Crystal; Symmetry; Method; Lowest optical phonon frequency at Γ (imaginary shown as negative) [1/cm]
orthorhombic SnScBr5; Immm; PET-MAD-S 1.6 (machine-learned potential); -60.50
Mg2WN3; C2/c; SevenNet-l3i5 (machine-learned potential); -33.89